Calculated properties

## a-In–Ga–Zn–O with cation ratio In:Ga:Zn = 2:1:3, O atom (bonded to 1 Ga and 3 Zn; to 1 In, 1 Ga and 2 Zn without the defect; 1.94 Å from the defect) at an O vacancy holding two H (charge +2; as one H on metal and a hydroxyl; the missing O was bonded to 1 In and 3 Zn; nearest metals Zn at 1.7 Å, Zn at 2.2 Å, Zn at 2.2 Å, In at 2.5 Å and Zn at 3.0 Å)
r2SCAN meta-GGA results
remark: not checked against measurements; a learned potential made the glass; without the cell's charged background, about 0.2 eV higher per unit of positive charge; with the core hole its sign may differ
initial-state O 1s binding energy relative to the average for oxygen in the defect-free film: 0.43 eV
defect-induced initial-state shift in the O 1s binding energy of the same atom: -0.28 eV

## amorphous Ga-Zn-O with Ga:Zn = 1:5, O atom (bonded to 2 Ga and 2 Zn; 2.63 Å from the defect) at interstitial H (charge -1; as H on metal; nearest metals Ga at 1.6 Å, Zn at 2.0 Å, Zn at 2.8 Å, Zn at 2.9 Å and Zn at 3.1 Å)
r2SCAN meta-GGA results
remark: not checked against measurements; a learned potential made the glass; usually not the lowest form at this charge; includes a lasting rearrangement of the glass; without the cell's charged background, about 0.2 eV higher per unit of positive charge; with the core hole its sign may differ
initial-state O 1s binding energy relative to the average for oxygen in the defect-free film: 0.16 eV
defect-induced initial-state shift in the O 1s binding energy of the same atom: -0.29 eV

## amorphous Ga-Zn-O with Ga:Zn = 5:1, O atom (bonded to 2 Ga and 1 Zn; 2.88 Å from the defect) at an O vacancy holding one H (charge +1; as H on metal; the missing O was bonded to 3 Ga; nearest metals Ga at 2.0 Å, Ga at 2.4 Å, Ga at 2.5 Å, Ga at 3.1 Å and Zn at 3.5 Å)
r2SCAN meta-GGA results
remark: not checked against measurements; a learned potential made the glass; without the cell's charged background, about 0.2 eV higher per unit of positive charge; with the core hole its sign may differ
initial-state O 1s binding energy relative to the average for oxygen in the defect-free film: -0.22 eV
defect-induced initial-state shift in the O 1s binding energy of the same atom: -0.02 eV

## amorphous In-Zn oxide (In:Zn = 1:2), O atom (bonded to 2 In and 2 Zn; 3.67 Å from the defect) at interstitial H (charge +1; as a hydroxyl; nearest metals Zn at 2.5 Å, In at 2.5 Å, In at 2.7 Å, In at 2.7 Å and In at 2.8 Å)
r2SCAN meta-GGA results
remark: not checked against measurements; a learned potential made the glass; without the cell's charged background, about 0.2 eV higher per unit of positive charge; with the core hole its sign may differ
initial-state O 1s binding energy relative to the average for oxygen in the defect-free film: -0.37 eV
defect-induced initial-state shift in the O 1s binding energy of the same atom: 0.17 eV

## a-In–Ga–Zn–O with cation ratio In:Ga:Zn = 3:1:1, O atom (bonded to 2 In and 1 Ga; 2.87 Å from the defect) at an O vacancy holding one H (charge +1; as H on metal; the missing O was bonded to 2 In and 2 Zn; nearest metals Zn at 2.0 Å, In at 2.1 Å, In at 2.4 Å, Zn at 2.6 Å and Zn at 3.1 Å)
r2SCAN meta-GGA results
remark: not checked against measurements; a learned potential made the glass; without the cell's charged background, about 0.2 eV higher per unit of positive charge; with the core hole its sign may differ
initial-state O 1s binding energy relative to the average for oxygen in the defect-free film: -0.04 eV
defect-induced initial-state shift in the O 1s binding energy of the same atom: -0.01 eV

## low-density amorphous InGaZnO4 (5.53 g/cm³), O atom (bonded to 1 In, 1 Ga and 2 Zn; to 1 In, 1 Ga and 1 Zn without the defect; 2.24 Å from the defect) at an O vacancy holding one H (charge +1; as H on metal; the missing O was bonded to 1 Ga and 2 Zn; nearest metals Ga at 1.7 Å, Zn at 1.8 Å, Zn at 2.4 Å, Zn at 3.3 Å and Zn at 3.4 Å)
r2SCAN meta-GGA results
remark: not checked against measurements; a learned potential made the glass; without the cell's charged background, about 0.2 eV higher per unit of positive charge; with the core hole its sign may differ
initial-state O 1s binding energy relative to the average for oxygen in the defect-free film: 0.39 eV
defect-induced initial-state shift in the O 1s binding energy of the same atom: 0.43 eV

## amorphous In-Zn-O with In:Zn = 1:5, O atom (bonded to 1 In and 3 Zn; 3.77 Å from the defect) at interstitial H (charge +1; as a hydroxyl; nearest metals Zn at 2.4 Å, In at 2.8 Å, Zn at 2.8 Å, Zn at 2.8 Å and In at 2.9 Å)
r2SCAN meta-GGA results
remark: not checked against measurements; a learned potential made the glass; includes a lasting rearrangement of the glass; without the cell's charged background, about 0.2 eV higher per unit of positive charge; with the core hole its sign may differ
initial-state O 1s binding energy relative to the average for oxygen in the defect-free film: -0.06 eV
defect-induced initial-state shift in the O 1s binding energy of the same atom: -0.01 eV

## a-In–Ga–Zn–O with cation ratio In:Ga:Zn = 5:1:6, O atom (bonded to 2 In, 1 Ga and 1 Zn; 3.97 Å from the defect) at interstitial H (charge +1; as a hydroxyl; nearest metals Zn at 2.4 Å, Zn at 2.6 Å, In at 2.7 Å, In at 2.9 Å and Zn at 3.0 Å)
r2SCAN meta-GGA results
remark: not checked against measurements; a learned potential made the glass; without the cell's charged background, about 0.2 eV higher per unit of positive charge; with the core hole its sign may differ
initial-state O 1s binding energy relative to the average for oxygen in the defect-free film: -0.05 eV
defect-induced initial-state shift in the O 1s binding energy of the same atom: 0.10 eV

## a-In–Ga–Zn–O with cation ratio In:Ga:Zn = 1:2:1, O atom (bonded to 1 Ga and 2 Zn; 3.48 Å from the defect) at an O vacancy holding two H (charge 0; as two H on metals; the missing O was bonded to 1 In, 2 Ga and 1 Zn; nearest metals Zn at 1.9 Å, Ga at 2.0 Å, In at 2.2 Å, Ga at 3.0 Å and Ga at 3.2 Å)
r2SCAN meta-GGA results
remark: not checked against measurements; a learned potential made the glass; includes a lasting rearrangement of the glass; with the core hole its sign may differ
initial-state O 1s binding energy relative to the average for oxygen in the defect-free film: -0.44 eV
defect-induced initial-state shift in the O 1s binding energy of the same atom: -0.08 eV

## amorphous In-Ga-Zn oxide (In:Ga:Zn = 4:2:3), O atom (bonded to 2 In, 1 Ga and 1 Zn; 3.23 Å from the defect) at interstitial H (charge +1; as a hydroxyl; nearest metals Zn at 2.3 Å, In at 2.6 Å, In at 2.6 Å, Zn at 2.6 Å and In at 3.0 Å)
r2SCAN meta-GGA results
remark: not checked against measurements; a learned potential made the glass; the structure isn't a minimum in HSE06; includes a lasting rearrangement of the glass; without the cell's charged background, about 0.2 eV higher per unit of positive charge; with the core hole its sign may differ
initial-state O 1s binding energy relative to the average for oxygen in the defect-free film: 0.21 eV
defect-induced initial-state shift in the O 1s binding energy of the same atom: 0.02 eV

## non-crystalline Ga2O3, O atom (bonded to 3 Ga; 2.91 Å from the defect) at an O vacancy (charge +2; the missing O was bonded to 3 Ga; nearest metals Ga at 1.7 Å, Ga at 2.0 Å, Ga at 2.0 Å, Ga at 3.0 Å and Ga at 3.5 Å)
r2SCAN meta-GGA results
remark: not checked against measurements; a learned potential made the glass; includes a lasting rearrangement of the glass; without the cell's charged background, about 0.2 eV higher per unit of positive charge; with the core hole its sign may differ
initial-state O 1s binding energy relative to the average for oxygen in the defect-free film: 0.20 eV
defect-induced initial-state shift in the O 1s binding energy of the same atom: 0.15 eV

## amorphous Ga-Zn-O with Ga:Zn = 1:1, O atom (bonded to 1 Ga and 3 Zn; 2.98 Å from the defect) at interstitial H (charge -1; as H on metal; nearest metals Zn at 1.6 Å, Ga at 2.6 Å, Zn at 2.6 Å, Zn at 3.0 Å and Ga at 3.1 Å)
r2SCAN meta-GGA results
remark: not checked against measurements; a learned potential made the glass; usually not the lowest form at this charge; without the cell's charged background, about 0.2 eV higher per unit of positive charge; with the core hole its sign may differ
initial-state O 1s binding energy relative to the average for oxygen in the defect-free film: 0.19 eV
defect-induced initial-state shift in the O 1s binding energy of the same atom: -0.17 eV